Simulation summary

SiO2 on Si0.75Ge0.25(001) strained to Si, Ge vacancy (charge -1; spin moment 1 μB; 2.1 Å into the Si0.75Ge0.25 from the interface; nearest its centre are Si at 0.8 Å, Si at 2.1 Å and O at 2.2 Å) in a stack | PBEsol on HSE06 geometries (remark: atoms' shifts narrowly missed their lab check; one small model of the interface; the alloy is an ordered stand-in) | defect-induced Si 2p BE shift in the initial-state approximation (one atom, 3.3 Å from the defect center): -0.21 eV | initial-state contribution to the defect-induced Si 2p binding-energy shift ΔE<sub>B</sub>, averaged over 3 atoms at a distance of 3.7 Å from the defect center: -0.28 eV | defect-induced Si 2p BE shift in the initial-state approximation (one atom, 3.8 Å from the defect center): 0.19 eV | initial-state Si 2p core-level shift (CLS) in binding energy due to the defect for a single atom at 3.9 Å from its centre (lower in value of 2 inequivalent sites there): -0.56 eV | defect-induced ΔE<sub>B</sub>(Si 2p) (initial state, averaged over 2 atoms 3.9 Å from the defect center, higher of 2 distinct values there): -0.39 eV | defect-induced Si 2p BE shift in the initial-state approximation (one atom, 4.0 Å from the defect center): -0.36 eV